Simulation summary

## tetragonal Mo₁₀B₄AsP in I422, tetragonal, -2% uniaxial deformation along [100]
HSE06 results
calculated E_gap: 0.00 eV

## rhombohedral In₂PbMnCl₆ in R3̄, rhombohedral
r2SCAN results
magnetization M: 0.50 Bohr magnetons per atom

## monoclinic AgSnBi in Cm, monoclinic
HSE06 results
calculated E_gap: 0.00 eV

## tetragonal Sr₂CuO₂ClBr in I4mm, tetragonal
r2SCAN results
N(E) within ~0.2 eV of EF: 0.121 states/eV per atom

## trigonal Ga₂AlAs₂Bi in P3m1, trigonal
MS2 results
remark: doubtful: it includes the strain energy of another functional's geometry
formation energy per atom: -0.19 eV per atom

## monoclinic Ta₄TiV₃Fe₄ in P2/m, monoclinic
PET-OMat-S (machine-learned potential) results
V/N: 14.2 Å³ per atom

## PtNi2In in I-4m2
r2SCAN results
lattice parameter along the a axis: 3.839 Å
c: 7.591 Å
crystal density: 12.68 g/cc
mean nearest-neighbour distance: 2.699 Å

## tetragonal Cs₂IrCl₂Br₄ in I4/mmm, tetragonal
MS-PBEl results
magnetization M: 0.11 Bohr magnetons per atom

## tetragonal Nb₃Ru₄Pt in I4/mmm, tetragonal
PET-OMat-S (machine-learned potential) results
remark: without LO-TO splitting
highest optical phonon frequency at Γ: 238 1/cm

## trigonal Co₃AuSn₂ in P3̄m1, trigonal, ferromagnetically ordered
r2SCAN results
N(E) within ~0.4 eV of EF: 0.537 states/eV per atom
spin polarisation in the vicinity of the Fermi level: -36.20 %
maximum local spin moment: 1.234 μB

## Ba3CaRu2S9 in P-3m1
OFR2 results
V/N: 22.8 Å³ per atom

## hexagonal WSnS₄ in P6̄m2, hexagonal
r²SCAN+D3(BJ) results
formation energy per atom: -0.51 eV per atom